Calculated properties

| crystal | space group | case | theory | remark | a_iso(²⁷Al) [MHz] | b(²⁷Al) = (A_∥ − A_iso)/2 [MHz] |
|---|---|---|---|---|---|---|
| wurtzite AlN | P63mc | Be on Al's site next to Ti on Al's site, charge +1, spin 1/2, about Cs symmetry, nucleus: Al with 4 N at 1.87 to 1.90 Å, 1.89 Å from the atom with the most spin, mean of 2 alike | DD-PBE0 on HSE06 geometries | the isotropic part lacks core polarization | -27.2 | 1.06 |
| α-Al2O3 | - | vanadium-on-Al substitution, charge +1, spin 1/2, about C1 symmetry, nucleus: Al with 6 O at 1.84 to 1.98 Å, 3.55 Å from the atom with the most spin | r²SCAN on HSE06 geometries | the isotropic part lacks core polarization | 9.40 | 1.11 |